First-principles data

monoclinic Sr8Te3SeH8 in C2/m by SCAN (remark: doubtful: it includes the strain energy of another functional's geometry) -> formation energy per atom -1.2 eV atom⁻¹
BaRuRhP2 in I-4m2 by PET-MAD-S 1.6 (machine-learned potential) -> single-crystal elastic constant C44 25.71 GPa, polycrystalline Poisson's ratio ν (Hill average) 0.273, vL (polycrystal) 4.683 km s⁻¹, transverse wave speed cT in a polycrystalline solid 2.619 km s⁻¹, Debye temperature derived from elastic moduli 319.6 K
PtPd4Se8 in R-3m by DFT-PBEsol -> formation energy per atom -0.2 eV atom⁻¹
monoclinic zirconium nickel sulfide Zr2NiS4 in Cm, neutral missing zirconium atom (7-fold site), 35-atom simulation cell, with respect to the elemental phases by GAM (remark: doubtful: it includes the strain energy of another functional's geometry) -> formation energy 4.3 eV
hexagonal Ti4InSbN2(11-20) surface in P-6m2, d_slab = 6.3 Å by DFT-PBEsol -> surface energy per unit area 1.7 J/m^2
hexagonal niobium chromium phosphide NbCrP(10-10) surface in P-62m, d_slab = 11.0 Å by MACE-MPA-0 (machine-learned potential) -> surface energy per unit area 2.1 J/m^2
rhombohedral potassium osmium ruthenium oxide K2OsRuO6 in R-3m by PET-OMat-S (machine-learned potential) -> compression modulus 154 GPa
Pd4AgO8 in C2/m by r2SCAN+rVV10 (remark: doubtful: it includes the strain energy of another functional's geometry) -> formation energy per atom -0.4 eV atom⁻¹
CrB-type yttrium monosilicide(001) surface in Cmcm, d_slab = 22.8 Å by v2-sregTM -> work function Φ 3.2 eV
rhombohedral In3Al3PAs5 in R3 by hybrid DFT (HSE06) -> theoretical maximum gap around the Fermi energy 1.608 eV, theoretical energy gap between occupied and unoccupied states 1.608 eV
tetragonal MgLa14Bi intermetallic in P4/mmm, neutral missing lanthanum atom (site 5 of 5), 32-atom simulation cell, with respect to the elemental phases by DFT (LDA) (remark: doubtful: it includes the strain energy of another functional's geometry) -> formation energy 1.8 eV
Cs3H2F in Immm, (001) surface, 19.6 Å film by SCAN+rVV10 -> E_vac − E_CBM 0.6 eV
tetragonal Ti3GeO8 in P-4m2, neutral missing germanium atom, calculated in a cell of 48 atoms by r2SCAN+D3(BJ) -> total spin moment ms of the cell 4 μB, highest spin moment of any atom 0.778 μB
orthorhombic MnFe4 intermetallic in Fmmm, (010) face, d_slab = 7.8 Å by rMS-RPBEl (remark: doubtful: it includes the strain energy of another functional's geometry) -> surface energy per unit area 2.6 J/m^2
NbRuSi in P-62m by hybrid DFT (HSE06) (remark: doubtful: it includes the strain energy of another functional's geometry) -> formation energy per atom -0.8 eV atom⁻¹
rhombohedral niobium tungsten titanium carbide Nb2WTiC4(11-20) surface in R3m, d_slab = 4.6 Å by DFT (r2SCAN) -> surface energy per unit area 3.3 J/m^2
triclinic CuC3NH4I in P-1, sheet, 1L by SOGGA -> E_vac − E_CBM 3.4 eV
orthorhombic Cu2Zn3 intermetallic in Fdd2, (100) face, d_slab = 6.5 Å by hybrid DFT (HSE06) -> theoretical electronic band gap 0.0 eV
triclinic H4MnPO5F in P-1 by rVV10 -> highest spin moment of any atom 4.363 μB
HfZr3Ir4Sb4 in P-42m by PET-OMat-S (machine-learned potential) -> arithmetic mean of the Voigt and Reuss shear moduli 63.23 GPa, isotropic Young's modulus in the Voigt–Reuss–Hill (VRH) scheme 164.5 GPa, single-crystal elastic constant C11 228.1 GPa, single-crystal elastic constant C12 92.56 GPa, single-crystal elastic constant C13 93.31 GPa, single-crystal elastic constant C33 222.0 GPa
TiWMo2Se4Te4 in Cm by r2SCAN+D3(BJ) -> average bond length from W to its 6 closest atoms 2.633 Å, average bond length from Ti to its 6 closest atoms 2.654 Å
cubic Fe13Sn3 intermetallic in Pm-3m by SCAN+rVV10 -> magnetic moment per atom 2.1 Bohr magnetons per atom
monoclinic Pt2Ag3 intermetallic in P2/m, neutral carbon interstitial, 40-site supercell, μ_Ag at the Ag-rich limit by hybrid DFT (HSE06) (remark: doubtful: it includes the strain energy of another functional's geometry) -> formation energy 1.3 eV
monoclinic Pd10CdNi intermetallic in C2/m by DFT-PBEsol -> formation energy referenced to the C2/m phases of Pd5Ni and Pd5Cd 7.936 meV/atom, polycrystalline Poisson's ratio ν (Hill average) 0.360, vL (polycrystal) 4.786 km s⁻¹, transverse wave speed cT in a polycrystalline solid 2.236 km s⁻¹, Debye temperature derived from elastic moduli 306.9 K